Simulation summary

added fluorine atom in amorphous Ta50Si20N30, mean over cells, at the highest saddle of the easiest endless path
functional: DFT (r2SCAN)
remark: a learned potential made the glass
first-neighbour distance of F: 2.05 Å
coordination number of F: 4.3